First-principles data

According to r2SCAN, a freestanding nanowire (growth direction [2-1-10], diameter 0.43 nm) of N1 Ta1 (P-6m2) (Ta2N2 per period, 4 atoms in total) (remark: magnetic here, unlike the bulk, perhaps spuriously) has a Fermi-level DOS per atom of 0.270 states/(eV atom). According to PBEsol, Nb,N-codoped polar orthorhombic HfO2 (Pca2₁) with Nb on 6.25% of cation sites and N on 3.12% of anion sites (no applied stress, random alloy modelled by one Hf30Nb2O62N2 SQS, single-domain, axis convention: 1 the longest axis, 3 parallel to P on the fluorite-referenced branch) (remark: not checked against measurements) has a piezoelectric strain constant d33 of -1.6 pm/V, a piezoelectric strain constant d31 of -3.5 pm/V, a piezoelectric strain constant d32 of -2.2 pm/V, a piezoelectric strain constant d15 of -3.5 pm/V, a piezoelectric strain constant d24 of 8.5 pm/V and a d33,f (clamped film, along c) of -3.34 pm/V. At the ωB97X-D3(BJ) level, gaseous V(O)H2 (name: dihydridooxovanadium) shows a harmonic wave number ν̃ of vibration 1 of 6 in order of increasing energy of 495 1/cm, a harmonic wave number ν̃ of vibration 2 of 6 in order of increasing energy of 519 1/cm, a harmonic wave number ν̃ of vibration 3 of 6 in order of increasing energy of 625 1/cm, a harmonic wave number ν̃ of vibration 4 of 6 in order of increasing energy of 1167 1/cm, a harmonic wave number ν̃ of vibration 5 of 6 in order of increasing energy of 1793 1/cm and a harmonic wave number ν̃ of vibration 6 of 6 in order of increasing energy of 1848 1/cm. According to r²SCAN-D4//ωB97X-D3(BJ), the gas-phase dissociation SiF2(NCO) → SiF(NCO) + F (remark: not checked against measurements) has a bond dissociation energy at 0 K of 4.92 eV. At the r²SCAN+rVV10//rev-vdW-DF2 level, the reaction MoH(Cp)* → Mo(Cp)* + H* on Mo(111) (remark: this method puts whole depositions too far uphill) shows a surface reaction energy ΔE, each adsorbate in its own cell of -0.15 eV. According to optB88-vdW//rev-vdW-DF2, the reaction CHCHC* → CHC* + CH* on Si-terminated PtSi(011) (axes b < a < c) (remark: not checked against measurements; the surface itself rearranges) has a surface reaction energy ΔE, each adsorbate in its own cell of 0.62 eV. According to rev-vdW-DF2, AlH2(C5H7O2) at the Al/Ni-terminated NiAl (110) surface (acac: acetylacetonate) has a change in zero-point vibrational energy (ZPVE) upon adsorption of 0.01 eV, a net Bader charge of the adsorbate of 0.39 e, a Δφ on adsorption at 0.94 nm² per adsorbate of -1.60 eV and a harmonic ν_max of the adsorbate of 3118 1/cm. At the ωB97M-V/C-PCM//B3LYP-D4 level, the aqueous oxidation of the Ge-H bond of Ge(OH)3-H by HO2⁻ (3 further explicit waters, etchant at 1 mol/L, multistep oxidation) (remark: this method missed its lab check; probably too high, as this functional overestimates saddles with a long O-O bond) shows a relative Gibbs energy of TS2 at 25 °C (forming H–O, breaking Ge–H and O–O, separated reactants = 0) of 79.8 kJ/mol. At the transition-state theory on rev-vdW-DF2//r²SCAN+rVV10 (no better than guessing on published processes) level, the initial uptake of tricarbonyl(trimethylenemethane)ruthenium after the inhibitor butanethiol (100 Pa; a full layer wherever it stays) on bare TiN(100) vs. amorphous SiO2 (4.1 OH nm⁻²) (precursor gas at 10 Pa) (remark: this method missed its lab check on sticking probabilities; first steps on ideal surfaces, not a film's selectivity; one patch of a glass that a learned potential made; the reference surface relaxed to a lower form; the slab has a lower form; this approach missed its lab check on selectivity; uptake on TiN(100) may be too low) shows a log₁₀ of the uptake selectivity ratio, TiN(100) over SiO2, at 150 °C of -58.4. At the ωB97M-V//ωB97X-D3(BJ) level, the gas-phase dissociation BHEt2 → BEt2 + H (remark: not checked against measurements) shows a bond dissociation energy at 0 K of 4.45 eV. According to HSE06 + transition-state theory with r²SCAN prefactors, missing oxygen atom in amorphous In-Ga-Zn oxide with In, Ga and Zn in the atomic ratio 1:1:4 (averaged over sites) (remark: a learned potential made the glass; not checked against measurements) has a log10 k_hop(100 °C) in s⁻¹, minimum-Em vacancy jump, vacancy charge +2 of 4.7, a log10 k_hop(250 °C) in s⁻¹, minimum-Em vacancy jump, vacancy charge +2 of 7.1 and a log10 k_hop(400 °C) in s⁻¹, minimum-Em vacancy jump, vacancy charge +2 of 8.5. According to HSE06-D3(BJ)//r²SCAN+rVV10 with a CCSD(T) cluster correction, the etch step (*Si)2(*SiH)Si(NH2) + HF(g) → (*Si)2(*SiH)SiF + NH3(g) (HF replacing NH2) on NH2/H-terminated Si(100)-(2×1) (one of each per dimer, all NH2 on one side of the row) (in-plane cell area of 1.18 nm²) (remark: not checked against measurements) has an E_ads of the reactant (negative if bound) of -0.65 eV, an E(separated products) − E(separated reactants) of -0.78 eV, a final-state energy relative to the separated reactants (products still adsorbed) of -1.12 eV and a desorption energy E_des of the volatile product of 0.34 eV. According to rev-vdW-DF2, H abstraction from N2H4* forming NH2NH* and H* on Ru(0001) functionalized with 1.9 acac per nm² (1.59 nm² cell, acac: acetylacetonate) (remark: the barrier may be far too high, as the path may not begin at the reactant's lowest pose) has a N-H separation at the saddle point for the dissociating bond of 1.44 Å, an absolute value of the transition-state imaginary frequency, frozen slab of 1265 1/cm, a total net Bader charge of the adsorbed species in the TS geometry of -0.06 e and a ZPE difference between transition state and initial state of -0.27 eV. At the HSE06 on r²SCAN+rVV10 geometries level, the perovskite modification of SrTiO3 ((111) film coherently strained to SrVO3, space group P-1) (remark: not checked against measurements) shows a calculated energy band gap of 3.5 eV. According to transition-state theory on r²SCAN+rVV10, the etch step (*N)2HfF2 + H2O(g) → (*N)HfF2(OH) + *NH (H2O breaking the Hf-N back bond; once the site has reacted with 1 HF; Hf in place of the reacting Si atom; the site also has a dative bond to *NH; the site also has a dative bond to *NH2) on β-Si3N4(0001) with 6.0 NH2 and 6.0 NH per nm² (1.50 nm² cell) (remark: this method missed its lab check on barriers; a higher saddle may lie on the way) has a log₁₀[r(1 Torr, 250 °C)/s⁻¹] for reaction from the gas phase (r per free site) of -3.8, a log₁₀[r(1 Torr, 600 °C)/s⁻¹] for reaction from the gas phase (r per free site) of -1.6, a log10 of the rate constant in s⁻¹ for reaction from the adsorbed state at 25 °C of -7.7, a log10 of the rate constant in s⁻¹ for reaction from the adsorbed state at 250 °C of 0.5 and a log10 of the rate constant in s⁻¹ for reaction from the adsorbed state at 600 °C of 4.9. According to HSE06, O vacancy with 2 added H atoms near the amorphous HfO2/amorphous In3GaZn2O8 interface (d_int = 0.5 Å (in a-In3GaZn2O8, from interface #1)) (remark: one site in one model) has a net spin magnetic moment in charge state +2 of 0.00 μB.